Relaxed structures from a DFT study of Si on C's site near the interface of Al2O3 on 4H-SiC(0001)

They can include metastable forms and reference structures, such as a clean host or a free molecule. Learned potentials proposed many of the starting structures, and made any amorphous part.

A periodic cell (Al100C149H8O162Si151), relaxed in HSE06:
570
Lattice="10.6706 11.0892 0 -11.5242 11.0892 0 0.2194 0.2714 24.2736" pbc="T T T"
C -3.356 11.872 0.128
C 7.742 11.875 0.126
C -7.256 15.454 0.082
C -4.993 17.74 0.145
C -0.781 3.068 0.228
C -3.792 3.734 0.218
C -4.621 6.642 0.23
C 3.402 7.512 0.155
C 0.422 8.197 0.208
C -5.521 9.608 0.185
C 5.58 9.616 0.177
C -1.205 14.162 0.224
C -4.215 14.818 0.215
C 3.85 15.517 0.183
C 0.002 19.285 0.21
C 0.051 0.077 0.284
C -7.675 7.502 0.279
C -2.43 8.9 0.252
C -8.519 10.461 0.278
C 2.579 10.469 0.256
C -0.38 11.168 0.288
C -6.357 12.578 0.32
C 4.74 12.597 0.321
C -2.849 19.992 0.25
C 2.203 2.317 0.366
C 1.282 5.218 0.37
C -1.646 5.965 0.434
Si 4.72 6.165 0.429
C 1.779 13.418 0.369
C 0.86 16.315 0.366
C -2.06 17.054 0.43
Si -2.499 2.509 0.798
Si -6.366 6.179 0.775
Si -4.214 8.386 0.796
Si 6.894 8.392 0.78
Si -5.046 11.33 0.811
Si 6.05 11.345 0.81
Si -2.923 13.595 0.797
Si -5.92 14.331 0.833
Si 0.449 1.823 0.887
Si -3.375 5.436 0.91
Si 1.692 6.998 0.859
Si -7.186 9.194 0.908
Si 3.913 9.191 0.879
Si -10.232 9.885 0.889
Si 0.866 9.887 0.881
Si -2.105 10.667 0.859
Si 8.997 10.671 0.856
Si 0.025 12.918 0.883
Si 5.174 14.349 0.85
Si -3.79 16.521 0.894
Si 1.27 18.093 0.871
Si 2.632 4.038 0.99
Si -1.198 7.689 0.992
Si -8.043 12.144 0.987
Si 3.053 12.153 0.98
Si 2.204 15.135 1.004
Si -1.616 18.777 0.994
Si -0.4 4.726 1.062
Si -0.815 15.817 1.058
Si 4.724 6.222 2.622
C -2.505 2.512 2.729
C -6.369 6.216 2.711
C -4.207 8.421 2.716
C 6.955 8.482 2.711
C -5.055 11.344 2.728
C 6.038 11.386 2.729
C -2.922 13.591 2.73
C 0.47 1.776 2.78
C 2.564 3.959 2.847
C -3.376 5.459 2.795
C 1.665 6.977 2.776
C -1.256 7.705 2.845
C -7.217 9.192 2.781
C 3.856 9.27 2.764
C -10.188 9.913 2.78
C 0.904 9.919 2.776
C -2.082 10.654 2.758
C 9.035 10.673 2.754
C -8.06 12.13 2.832
C 3.029 12.17 2.824
C 0.06 12.883 2.779
C -5.909 14.273 2.751
C 5.171 14.353 2.755
C 2.191 15.114 2.849
C -3.722 16.531 2.789
C 1.319 18.05 2.777
C -1.643 18.786 2.849
C -0.396 4.728 2.893
C -0.779 15.814 2.888
Si -1.235 1.294 3.397
Si -2.115 4.223 3.437
Si -5.088 4.989 3.392
Si -2.961 7.193 3.411
Si -5.923 7.938 3.361
Si 5.236 8.168 3.433
Si -8.917 8.682 3.414
Si 2.174 8.686 3.417
Si -0.808 9.432 3.419
Si -3.784 10.135 3.381
Si 7.343 10.183 3.376
Si -6.759 10.894 3.416
Si 4.322 10.948 3.409
Si -9.777 11.633 3.421
Si 1.322 11.641 3.418
Si -1.655 12.376 3.396
Si -4.625 13.059 3.366
Si 6.46 13.115 3.368
Si -7.618 13.859 3.445
Si 3.48 13.885 3.436
Si -2.485 15.301 3.434
Si 2.614 16.844 3.418
Si -3.363 18.285 3.415
Si -1.227 20.522 3.421
Si 0.876 3.468 3.462
Si 2.82 5.689 3.506
Si 0.004 6.482 3.464
Si 0.495 14.587 3.464
Si -5.35 15.918 3.465
Si -0.365 17.558 3.464
C -1.232 1.294 5.299
C 0.9 3.495 5.341
C -2.099 4.237 5.322
C 0.042 6.466 5.342
C -2.949 7.202 5.303
C -5.926 7.941 5.272
C 5.182 7.982 5.319
C 2.187 8.677 5.314
C -0.802 9.43 5.307
C -3.789 10.149 5.282
C 7.313 10.162 5.28
C -6.774 10.898 5.303
C 4.32 10.91 5.3
C -9.769 11.636 5.31
C 1.33 11.637 5.308
C -1.654 12.379 5.296
C -4.641 13.1 5.278
C 6.452 13.115 5.277
C -7.625 13.861 5.33
C 3.473 13.864 5.319
C 0.488 14.589 5.339
C -2.509 15.322 5.322
C -5.479 16.05 5.338
C 5.588 16.08 5.29
C 2.614 16.826 5.311
C -0.371 17.553 5.34
C -3.373 18.291 5.309
C 1.758 19.769 5.307
C -1.229 20.521 5.309
C 2.998 5.721 5.369
Si 0.474 1.772 5.944
Si -0.386 4.734 5.949
Si -3.375 5.479 5.927
Si 4.746 6.223 5.905
Si -1.242 7.706 5.934
Si -4.225 8.433 5.922
Si 6.887 8.447 5.942
Si -7.203 9.171 5.924
Si 3.89 9.19 5.946
Si 0.906 9.911 5.935
Si -2.088 10.655 5.921
Si 9.012 10.66 5.924
Si -5.066 11.379 5.918
Si 6.03 11.391 5.914
Si -8.058 12.128 5.931
Si 3.038 12.137 5.928
Si 0.052 12.864 5.939
Si -2.944 13.6 5.929
Si 8.149 13.604 5.93
Si -5.909 14.334 5.945
Si 5.183 14.355 5.921
Si 2.193 15.097 5.941
Si -0.8 15.823 5.949
Si -3.781 16.564 5.948
Si 4.32 17.314 5.926
Si 1.335 18.048 5.948
Si -1.66 18.793 5.931
Si 0.48 20.999 5.935
Si 2.604 3.99 5.967
Si 1.741 6.963 5.974
C 0.481 1.773 7.826
C 2.613 3.993 7.844
C -0.38 4.735 7.83
C -3.362 5.486 7.808
C 4.749 6.224 7.806
C 1.751 6.955 7.849
C -1.235 7.708 7.81
C -4.228 8.435 7.809
C 6.878 8.44 7.822
C -7.208 9.173 7.819
C 3.885 9.182 7.833
C 0.908 9.906 7.82
C -2.091 10.659 7.806
C 9.008 10.659 7.808
C -5.078 11.381 7.803
C 6.02 11.385 7.8
C -8.059 12.13 7.814
C 3.037 12.135 7.811
C 0.055 12.864 7.822
C -2.951 13.605 7.817
C 8.146 13.606 7.818
C -5.911 14.349 7.824
C 5.187 14.358 7.808
C 2.192 15.092 7.825
C -0.803 15.824 7.83
C -3.78 16.575 7.821
C 4.323 17.313 7.815
C 1.334 18.038 7.831
C -1.657 18.796 7.808
C 0.483 20.992 7.818
Si -0.814 3.001 8.439
Si -1.659 5.988 8.447
Si -2.523 8.933 8.441
Si 8.582 8.933 8.447
Si -0.375 11.133 8.437
Si -3.384 11.877 8.441
Si 7.714 11.878 8.442
Si -6.348 12.623 8.434
Si 4.751 12.63 8.425
Si 1.767 13.367 8.449
Si -1.24 14.09 8.438
Si -7.195 15.585 8.443
Si 3.903 15.585 8.44
Si -0.8 22.22 8.438
Si 1.327 5.223 8.47
Si -4.638 6.709 8.456
Si 3.465 7.451 8.458
Si 0.469 8.183 8.463
Si -5.502 9.66 8.461
Si 5.597 9.665 8.465
Si -8.486 10.411 8.455
Si 2.607 10.418 8.461
Si -9.332 13.358 8.46
Si -4.208 14.865 8.463
Si 6.888 14.867 8.457
Si 0.906 16.313 8.462
Si -2.079 17.077 8.452
Si -5.064 17.799 8.457
Si 3.039 18.539 8.456
Si 0.049 19.266 8.453
C -0.827 2.988 10.318
C -1.641 6.005 10.317
C -4.632 6.705 10.339
C -2.527 8.941 10.317
C 8.575 8.94 10.321
C -0.371 11.119 10.318
C -3.408 11.872 10.336
C 7.69 11.873 10.337
C -6.348 12.64 10.302
C 4.751 12.643 10.296
C -1.254 14.077 10.316
C -7.194 15.58 10.337
C 3.904 15.579 10.333
C -2.064 17.094 10.32
C -5.059 17.794 10.341
C 0.057 19.254 10.345
C -0.796 22.206 10.319
C 1.327 5.207 10.373
C 3.456 7.446 10.355
C 0.48 8.169 10.354
C -5.514 9.655 10.365
C 5.585 9.657 10.368
C -8.488 10.426 10.359
C 2.607 10.43 10.364
C -9.326 13.368 10.367
C 1.772 13.373 10.358
C -4.199 14.889 10.376
C 6.898 14.891 10.371
C 0.903 16.296 10.366
C 3.029 18.534 10.351
Si 0.472 1.762 10.903
Si 2.627 4.005 10.95
Si -0.412 4.727 10.943
Si 4.764 6.222 10.946
Si -2.101 10.658 10.905
Si 8.998 10.658 10.907
Si 0.047 12.853 10.899
Si -2.969 13.593 10.899
Si 8.128 13.595 10.898
Si -5.9 14.357 10.92
Si 5.199 14.358 10.916
Si 2.202 15.095 10.945
Si -0.835 15.816 10.94
Si 4.337 17.31 10.942
Si -3.311 5.547 11.034
Si 1.752 6.924 10.97
Si -1.243 7.727 10.963
Si -4.225 8.423 10.996
Si 6.875 8.423 10.996
Si -7.221 9.166 10.957
Si 3.876 9.169 10.959
Si 0.905 9.887 10.957
Si -5.122 11.382 10.98
Si 5.976 11.385 10.98
Si -8.034 12.155 10.964
Si 3.063 12.161 10.961
Si -3.736 16.636 11.035
Si 1.327 18.011 10.966
Si -1.665 18.815 10.962
Si 0.48 20.971 10.951
H 0.49 1.714 12.378
H 4.734 6.194 12.436
H 0.073 12.806 12.374
H 4.307 17.283 12.432
O -0.527 4.663 12.524
O -2.024 10.739 12.539
O 9.076 10.741 12.539
O -0.947 15.749 12.521
O 2.787 4.024 12.63
O 1.836 6.88 12.633
O -1.353 7.905 12.616
O -4.189 8.289 12.593
O 6.911 8.289 12.593
O -7.347 9.258 12.608
O 3.75 9.263 12.61
O 0.886 9.691 12.601
O -5.35 11.431 12.609
O 5.746 11.436 12.608
O -7.887 12.25 12.641
O 3.211 12.257 12.638
O -3.087 13.53 12.56
O 8.011 13.535 12.56
O -5.906 14.287 12.592
O 5.195 14.289 12.588
O 2.362 15.113 12.626
O 1.409 17.965 12.628
O -1.774 18.993 12.613
O 0.46 20.774 12.594
O -3.1 5.719 12.662
O -3.522 16.807 12.662
Al -6.854 10.83 13.471
Al 4.242 10.836 13.472
Al 3.611 14.012 13.548
Al -3.407 18.523 13.549
Al -2.987 7.432 13.552
Al -7.492 14.008 13.554
Al -1.734 4.1 13.665
Al 2.011 8.495 13.674
Al -0.941 9.443 13.688
Al -1.965 12.138 13.746
Al 9.139 12.137 13.746
Al -2.158 15.188 13.659
Al 1.583 19.58 13.668
Al -1.358 20.531 13.683
Al -4.615 13.459 13.752
Al 6.485 13.461 13.751
Al 2.554 5.427 13.932
Al 2.127 16.513 13.928
O -0.768 2.617 14.137
O -1.196 13.705 14.132
O -0.634 11.121 14.414
O 10.477 11.122 14.407
O -3.352 3.779 14.585
O -2.403 8.91 14.615
O -8.381 10.143 14.593
O 2.717 10.141 14.601
O -3.569 12.123 14.601
O 7.532 12.125 14.598
O -6.378 13.059 14.638
O 4.721 13.061 14.636
O -3.778 14.867 14.582
O -2.825 20.003 14.608
O 3.935 4.403 14.728
O 2.872 7.09 14.727
O 3.512 15.493 14.723
O 2.448 18.176 14.721
O 0.477 8.795 14.78
O 0.05 19.868 14.77
Al -10.009 11.047 14.872
Al 1.077 11.034 14.873
O 1.586 12.747 14.891
O -9.504 12.761 14.887
O 1.268 4.552 14.957
O 0.843 15.634 14.954
O -1.749 16.311 15.046
Al 0.706 2.802 15.059
O -1.325 5.219 15.056
O -5.957 10.482 15.138
O 5.138 10.491 15.142
Al 0.277 13.883 15.056
O -3.463 6.823 15.237
O -3.885 17.916 15.234
Al -3.135 5.144 15.723
Al -3.558 16.234 15.711
Al -4.417 11.189 15.777
Al 6.682 11.195 15.774
Al 0.145 5.492 15.979
Al -0.28 16.575 15.973
Al -7.283 9.624 16.062
Al 3.814 9.626 16.067
Al -2.95 8.387 16.218
Al -6.786 12.469 16.239
Al 4.314 12.47 16.238
Al -3.371 19.483 16.211
Al -7.086 15.485 16.416
Al 4.015 15.486 16.411
Al 2.835 7.171 16.484
Al 2.412 18.257 16.478
O -0.139 2.402 16.64
O 0.969 6.901 16.616
Al 0.368 8.629 16.608
O -10.516 10.678 16.618
O 0.574 10.68 16.626
O -0.578 13.488 16.634
O 0.546 17.982 16.615
Al -0.051 19.712 16.594
O -6.573 8.014 16.821
O 4.526 8.016 16.818
O -8.792 8.886 16.843
O -5.302 15.47 16.757
O 5.801 15.47 16.757
O 2.309 8.892 16.862
O -3.737 10.02 16.893
O 7.367 10.025 16.884
O -5.127 12.476 16.891
O 5.972 12.479 16.892
O -7.636 11.128 17.019
O 3.468 11.131 17.031
O -7.479 13.865 17.131
O 3.62 13.869 17.126
O -1.817 19.561 17.14
O -1.4 8.461 17.156
O -2.208 5.079 17.32
O 3.248 5.541 17.265
O -2.639 16.16 17.306
O 2.825 16.629 17.259
Al 0.234 0.95 17.557
O 0.348 4.713 17.635
Al -0.203 12.043 17.561
O -0.083 15.798 17.632
O -3.811 7.453 17.711
Al -4.681 14.042 17.689
Al 6.42 14.044 17.694
Al -1.492 14.666 17.748
O -4.233 18.549 17.705
Al -1.06 3.58 17.753
Al -9.182 10.444 17.854
Al 1.913 10.46 17.857
O -3.001 13.724 18.088
O 8.102 13.727 18.084
Al -5.473 7.786 18.2
Al 5.628 7.793 18.195
Al -2.887 17.571 18.345
Al 1.879 5.168 18.415
Al -2.455 6.492 18.36
O -9.684 12.189 18.378
O 1.407 12.206 18.372
Al 1.45 16.265 18.407
O -1.449 11.236 18.541
O 9.654 11.242 18.534
O 0.572 9.07 18.614
Al -8.246 13.197 18.573
Al 2.845 13.213 18.568
O 0.154 20.157 18.619
Al -3.977 10.317 18.679
Al 7.128 10.327 18.669
O -5.554 9.484 18.886
O 5.546 9.498 18.871
Al -1.206 9.08 18.982
Al -1.625 20.159 18.961
O -0.474 2.634 19.241
O 2.374 3.552 19.202
O -0.901 13.717 19.235
O 1.945 14.654 19.2
O -8.403 9.992 19.345
O -1.282 7.251 19.428
O 2.673 10.042 19.367
Al -2.381 12.558 19.399
Al 8.72 12.559 19.395
O -5.367 14.549 19.357
O 5.738 14.56 19.361
O -1.697 18.327 19.395
O -5.737 6.465 19.514
O 5.367 6.466 19.507
O -4.159 11.906 19.549
O 6.945 11.911 19.542
O -6.918 12.266 19.46
O 4.173 12.297 19.471
O -2.914 9.309 19.613
O 8.198 9.322 19.598
Al 4.305 10.486 19.648
O 1.684 6.433 19.683
Al -6.794 10.461 19.674
O -3.386 16.6 19.748
O 1.269 17.526 19.68
O -2.964 5.523 19.766
Al 1.771 8.421 19.815
Al 1.352 19.509 19.837
Al -4.619 5.125 19.946
Al -5.044 16.207 19.932
Al 1.007 2.836 20.115
Al 0.577 13.937 20.111
Al -5.605 13.127 20.44
O 3.389 8.151 20.538
Al 5.484 13.151 20.455
O -7.719 8.126 20.61
Al -1.673 6.296 20.928
Al -2.082 17.383 20.899
Al 4.405 6.901 21.034
O -0.904 9.713 20.957
O -10.022 12.446 21.038
O 1.077 12.472 21.049
O -1.312 20.794 20.956
Al -6.669 6.89 21.059
O 0.681 4.175 21.2
O 9.181 12.248 21.203
O -1.919 12.258 21.203
O 0.248 15.275 21.194
Al 1.494 5.814 21.428
Al -2.587 9.192 21.413
Al 8.524 9.209 21.395
O -6.594 10.32 21.439
O 4.517 10.344 21.416
Al 1.079 16.903 21.426
O 1.349 9.086 21.487
Al -0.384 11.363 21.497
Al 10.717 11.355 21.495
O 0.942 20.167 21.524
O 3.413 5.473 21.591
O -7.137 13.607 21.583
O 3.986 13.655 21.609
O 2.995 16.564 21.607
O -3.234 18.516 21.642
O -0.08 6.841 21.741
O -2.821 7.403 21.716
O -0.503 17.934 21.724
O -4.65 5.149 21.783
O -4.333 13.431 21.79
O 6.771 13.432 21.792
O -5.059 16.244 21.762
O -5.372 7.874 21.859
O 5.695 7.867 21.87
O -1.851 4.695 22.019
Al -8.072 9.315 22.048
Al 3.005 9.389 21.97
O -3.839 10.362 21.971
O 7.261 10.36 21.964
O -2.281 15.797 22.014
Al -8.562 12.497 22.13
Al 2.545 12.555 22.129
Al -3.276 12.035 22.384
Al 7.823 12.034 22.382
Al -3.441 3.959 22.525
Al -0.008 8.529 22.529
Al -5.352 9.593 22.493
Al 5.741 9.598 22.48
Al -3.87 15.051 22.518
Al -4.601 17.887 22.506
Al -0.438 19.614 22.53
Al -4.214 6.785 22.576
Al -7.627 15.104 22.568
Al 3.514 15.162 22.625
Al -0.259 4.212 22.743
Al -0.689 15.316 22.74
O 2.746 10.985 23.026
O -7.565 8.045 23.142
O 3.417 8.113 23.058
O -1.744 9.144 23.128
O -8.342 10.94 23.05
O -11.133 11.423 23.145
O -0.052 11.43 23.148
O -2.169 20.222 23.125
O 2.574 2.778 23.178
O 1.229 5.255 23.23
O 2.174 13.921 23.189
O 0.797 16.361 23.226
H -6.169 12.838 23.5
H 4.935 12.865 23.501
H -1.374 6.284 23.62
H -1.78 17.379 23.616
